First-principles data

1. Mg2PN3 [No. 36], point defect Cd_P, 12.5% Cd-doped: r²SCAN lattice parameter along the a axis 9.820 Å, lattice parameter b 5.678 Å, lattice constant c 4.822 Å, avg. dopant–NN distance (4 neighbors) 2.093 Å, per-atom volume change ΔV/V_0 3.915 %
2. TaSn2 [I4/mcm], (101) surface, 8.6 Å film: rVV10 density of states within about 0.2 eV of the Fermi energy 0.554 states/eV per atom
3. Zn2SiF8 [No. 12]: HSE06 heat of formation -2.80 eV atom⁻¹
4. Al6BP7 [No. 160], point defect Se_P (site 4 of 7), 1-in-21 replacement: LDA (remark: doubtful: it includes the strain energy of another functional's geometry) substitution energy E_sub 0.52 eV
5. Ge3SeTe2(11-20) surface [No. 156], 10.2 Å thick film: PBEsol VBM depth below vacuum 4.71 eV
6. C15 V2Ta, point defect Pb_Ta, 1-in-8 replacement: LDA (remark: doubtful: it includes the strain energy of another functional's geometry) substitution energy E_sub 1.35 eV
7. MgVI4 [P2/m], sheet, 2 layers: r²SCAN+D3(BJ) E_vac − E_CBM 3.16 eV
8. K2SiAsP [No. 46]: revTPSS atomic volume 28.8 Å^3/atom
9. InScLuF7 [No. 71]: SevenNet-0 (machine-learned potential) bulk elastic modulus 71 GPa
10. Cu2V [No. 191]: PBEsol (remark: without LO-TO splitting) highest phonon wavenumber at q = 0 (without LO–TO splitting) 270 cm⁻¹
11. ordered IrI2.5Br0.5 [No. 8]: r²SCAN+rVV10 (remark: doubtful) reciprocal of the direction-averaged inverse hole effective mass 1.635 m0
12. monoclinic double perovskite NbScSr2O6, point defect Cl_O (site 2 of 3), 1-in-24 replacement: HSE06 (remark: doubtful: the cells may differ in a second way, such as a distortion that only some of them made, so their differences needn't come from the stated change) calculated largest gap near E_F 4.348 eV
13. GaIn2As3(100) surface [No. 36], 4.1 Å thick film: PBEsol E_vac − E_CBM 3.55 eV
14. Mn2Ge [P63/mmc]: PBEsol+DMFT maximum long-time d-shell magnetic moment in the paramagnetic phase 3.242 μB, maximum instantaneous local moment of a d shell 3.464 μB
15. V2CGe(11-20) surface [No. 160], 8.8 Å thick film: HSE12s calculated band gap 0.00 eV [experiment: bulk V2CGe (MAX phase, P63/mmc): band gap = 0 eV (a metal, no gap)]
16. Hf2As [P31m], Pb substituting for As (site 1 of 2), 1 in 9: HSE06 density of states within about 0.4 eV of the Fermi energy 0.461 states/eV per atom